Computed values

Q: What does rev-vdW-DF2 give for the reaction MoCp(CO)2(NO)* → MoCp(CO)(NO)* + CO* on Mo(321) precovered with 1.8 (Cp) per nm² (periodic surface cell of 1.67 square nanometres) (remark: this method missed its lab check on clean surfaces' barriers)?
A: The energy of the transition state relative to the gas-phase reactant is -5.19 eV and the energy of the transition state less that on the clean surface, both relative to the gas is 0.63 eV.

Task: estimate the DFT-r2SCAN result for WSi2 (tungsten silicide) [I4/mmm, no. 139] (C11b crystal stretched along [100] under a constant background P = −2 GPa, stress and strain given as increments from the hydrostatic state, all other stress increments relaxed to zero) (remark: past the first instability in r2SCAN).
Answer: transverse strain (perpendicular to the load and to [010], at 15% tensile strain) -1.5 %, transverse strain (perpendicular to the load and to [010], at 15.6% tensile strain) -1.5 %, transverse strain (perpendicular to the load and to [010], at 16.2% tensile strain) -1.5 %, transverse strain (perpendicular to the load and to [010], at 16.9% tensile strain) -1.5 % and transverse strain (perpendicular to the load and to [010], at 17.5% tensile strain) -1.5 %

Q: What does r2SCAN+rVV10 give for Mn single atom on pristine InSe monolayer, free-standing (adsorbed state, 64-atom supercell of the sheet) (remark: the spin state depends on the k-mesh)?
A: The highest filled level relative to the vacuum (on the atom's side) is -4.13 eV and the lowest empty level relative to the vacuum (on the atom's side) is -3.90 eV.

Q: What does HISS give for substitutional N at the O site in low-density amorphous InGaZnO4 (ρ = 5.24 g/cm³) (average over sites, Fermi energy at the conduction band bottom, with respect to ½N2 and ½O2) (remark: a learned potential made the glass; not checked against measurements, and a related check on crystals missed; a single hole may be bound too weakly)?
A: The formation energy (charge 0) is 4.68 eV.

Task: estimate the r2SCAN+rVV10 result for SiHCl3 adsorbed on CH3-terminated Si(111), with one CH3 on each top Si atom (adsorbed as the whole molecule, 0.87 per square nanometre).
Answer: deformation energy of the surface 0.00 eV, deformation energy of the adsorbate 0.00 eV, interaction energy of the deformed adsorbate and surface -0.31 eV, nonlocal dispersion term of the adsorption energy -0.22 eV, zero-point energy change on adsorption 0.01 eV and highest harmonic wavenumber of the adsorbate 2300 cm-1

Q: What does HSE06 on r2SCAN geometries give for an O atom (bonded to 2 Ga and 1 Zn at 1.87 to 1.93 Å) in amorphous gallium zinc oxide with an atomic Ga:Zn ratio of 2:1 (quenched structure 1, no defects) (remark: such values missed their lab check; a learned potential made the glass)?
A: The quadrupole coupling C_Q of ¹⁷O is 5.29 MHz.

Q: What does RPBE//rev-vdW-DF2 give for CH2OH on Si-terminated TaSi2(10-12) (remark: the same calculation in rev-vdW-DF2 missed its lab check)?
A: The formation energy (against CH4(g), H2O(g) and H2(g)) is 1.45 eV.

Q: What does r2SCAN+rVV10 give for rutile TiO2 with 1 Si for Ti in 8 formula units ((110) film at 0% biaxial strain, space group C2/m) (remark: not checked against measurements; for one orientation of the dopants)?
A: The effective coordination number of Si is 5.9, the largest displacement of Si from its ideal site is 0.00 Å and the largest displacement of O from its ideal site is 0.16 Å.

Task: estimate the DFT-r2SCAN result for an In atom (bonded to 5 O; 3.56 Å from the defect) at interstitial H (charge -1; as H on metal; nearest metals Zn at 1.6 Å, Zn at 1.7 Å, Zn at 2.7 Å, Zn at 2.7 Å and Zn at 2.8 Å) in amorphous In-Zn oxide (In:Zn = 1:5) (remark: such values missed their lab check, which had only other elements; a learned potential made the glass; usually not the lowest form at this charge).
Answer: quadrupole coupling C_Q of ¹¹⁵In 127 MHz and field-gradient asymmetry η 0.61

Q: What does DFT-r2SCAN give for a Co interstitial defect in AlAs (aluminium arsenide)?
A: The Bader charge of the Co atom (defect charge +1) is 0.12 e and the Bader charge of the Co atom (defect charge -1) is -0.54 e.

Q: What does ωB97M-V//ωB97X-D3(BJ) give for gaseous GaF2 (name: gallium difluoride)?
A: The Ga 4s share of the extra electron's orbital in the relaxed anion is 57 %, the F 2p share of the extra electron's orbital in the relaxed anion is 24 %, the Ga 4p share of the extra electron's orbital in the relaxed anion is 13 %, the share of the extra electron's orbital in the relaxed anion that lies outside the free atoms' occupied shells is 6 % and the root-mean-square radius of the extra electron's orbital in the relaxed anion is 1.8 Å.

Task: estimate the transition-state theory on optB88-vdW//r2SCAN+rVV10 result for the reaction BuSH → SBu* + H* (by S-H scission, on the surface's metal atoms; BuSH = butanethiol) on Ru(0001) + (2×2)-O_hcp at θ = 1/4 (1.01 nm² supercell, gas pressure 10 Pa) (remark: r2SCAN+rVV10 missed its lab check on sticking probabilities; with estimated vibrations).
Answer: log10 of the net rate per site in s⁻¹, ignoring competing reactions (150 °C) 4.4, log10 of the net rate per site in s⁻¹, ignoring competing reactions (250 °C) 4.4, log10 of the net rate per site in s⁻¹, ignoring competing reactions (350 °C) 4.3 and log10 of the net rate per site in s⁻¹, ignoring competing reactions (450 °C) 4.3

Task: estimate the transition-state theory on r2SCAN+rVV10 result for H2 adsorbed on bare CoSi2(111), ending in a Si-Co-Si trilayer (1.10 nm² cell) (remark: not checked against measurements).
Answer: log10 of the prefactor of molecular desorption in s⁻¹ (250 °C) 11.0, log10 of the rate constant of molecular desorption in s⁻¹ (150 °C) 11.5, log10 of the rate constant of molecular desorption in s⁻¹ (250 °C) 11.4, log10 of the rate constant of molecular desorption in s⁻¹ (350 °C) 11.3 and log10 of the rate constant of molecular desorption in s⁻¹ (450 °C) 11.2

Task: estimate the DFT-r2SCAN result for a 3C-SiC crystal (F-43m) with 1.8×10²¹ aluminum atoms per cubic centimeter incorporated on 3.7% of its silicon sites (without spin-orbit coupling, periodic arrangement of neutral dopant atoms, undoped bulk r2SCAN cell dimensions) (remark: not checked against measurements).
Answer: Fermi level below the valence band edge (undoped host with as many holes in jellium) 0.179 eV

Q: What does rev-vdW-DF2 on r2SCAN+rVV10 geometries give for the reaction Si-N + H2O → Si-OH + H-N of one molecule with one Si-N bond in Si4O5N2 in the amorphous state (3-bond average, typical sites) (remark: barely checked against measurements; a learned potential made the glass; probably about 0.2 eV too low, to judge by coupled cluster on molecules; at some sites the attacked bond doesn't fully break; at some sites a higher saddle may lie on the way)?
A: The transition-state energy (relative to the free gas and the empty glass) is 1.41 eV.

Q: What does transition-state theory on r2SCAN+rVV10 give for a single Mo adatom at a B step (with a triangular microfacet) of Cu(111) (remark: this method missed its lab check on barriers; the adatom is metastable, as it's lower once it enters or rearranges the surface)?
A: The rate per path of hopping along the step's foot (25 °C) is 4.6e+08 s⁻¹, the rate per path of hopping along the step's foot (100 °C) is 2.4e+09 s⁻¹, the rate per path of hopping along the step's foot (250 °C) is 1.6e+10 s⁻¹ and the rate per path of hopping along the step's foot (400 °C) is 4.4e+10 s⁻¹.

Q: What does transition-state theory on CCSD(T)//PBE0-D3(BJ) give for the gas-phase reaction BH2(NHMe) → BH3 + HN=CH2 (remark: not checked against measurements; the saddle lies below the separated products)?
A: The log10 of the high-pressure rate constant in s⁻¹ (200 °C) is -13.4, the log10 of the high-pressure rate constant in s⁻¹ (300 °C) is -8.7 and the log10 of the high-pressure rate constant in s⁻¹ (400 °C) is -5.4.

Task: estimate the DFT-r2SCAN result for an extra Zn atom in amorphous In2O3 (charge +2, mean over cells' lowest sites) (remark: this method missed its lab check; a learned potential made the glass).
Answer: distance from Zn to its nearest atom 1.94 Å

Q: What does r2SCAN-D4//ωB97X-D3(BJ) give for the pre-reaction complex for the gas-phase abstraction reaction MoO2F2 + CH3 → MoO2F + CH3F (2S+1 = 2) (remark: not checked against measurements)?
A: The enthalpy at 298 K relative to the separated reactants is -11.2 kJ/mol.

Q: What does r2SCAN+rVV10 give for polar o-Hf0.5Zr0.5O2 with 3.12% of the cations replaced by Mg and 1.56% of the O sites left vacant as compensation ((001) film, in-plane biaxial strain -3%, a single quasi-random Zr16Hf15MgO63 configuration)?
A: The effective coordination number of Mg is 5.6, the mean bond length of Mg is 2.080 Å, the effective coordination number of Hf is 6.7, the mean bond length of Hf is 2.104 Å, the effective coordination number of Zr is 6.7 and the mean bond length of Zr is 2.119 Å.

Q: What does PBEsol on r2SCAN+rVV10 geometries give for (Mg + Ta)-doped rutile TiO2 (16-f.u. cell, Ti sites substituted with 1 Mg and 2 Ta) (most stable ordering identified (Cm), optimized at zero stress, undistorted rutile axes labeled so that a ≤ b) (remark: not checked against measurements; the rutile cell can't hold a distortion that may lower it)?
A: The mean Born effective charge of Ti along a is 6.01 e, the mean Born effective charge of Ti along b is 6.01 e, the mean Born effective charge of Ti along c is 7.44 e, the mean Born effective charge of Ta along a is 7.60 e, the mean Born effective charge of Ta along b is 7.60 e and the mean Born effective charge of Ta along c is 8.18 e.

Task: estimate the PBEsol (partly with r2SCAN force constants) + T-matrix and Boltzmann transport result for Be at the B position in zinc blende boron monophosphide [F-43m, no. 216] (q = -1, defect density 1×10²⁰ cm⁻³, RTA at 300 K, without phonon-carrier scattering) (remark: the same calculation in r2SCAN missed its lab check on dopants that give free carriers).
Answer: phonon frequency (below which 50% of the heat is carried) 4.5 THz and phonon mean free path (below which 50% of the heat is carried) 770 nm

Task: estimate the r2SCAN+rVV10 result for an m-Hf0.5Zr0.5O2 (-101) slab in vacuum (P21/c, 8 cation layers) (cations ordered in alternating Hf and Zr planes, 3 HF per surface, in-plane cell area 35 Å²) (remark: not checked against measurements; sensitive to the arrangement of H).
Answer: magnitude of the difference between its faces' vacuum levels 0.00 eV and change in ionisation energy from the bare film (from the bulk band edge, mean of both faces) 1.36 eV

Q: What does HSE06 (relaxed in HSE06) give for an intact O2 molecule in the interstitial space of amorphous In–Ga–Zn oxide (In/Ga/Zn = 3/2/1) (site: beside a void, species at charge 0: triplet O2, metal bonds: Zn at 2.36 Å for one O, none for the other O) (remark: a learned potential made the glass; not checked against measurements, and a related check on crystals missed; one site in one model)?
A: The effective correlation energy U is 0.05 eV.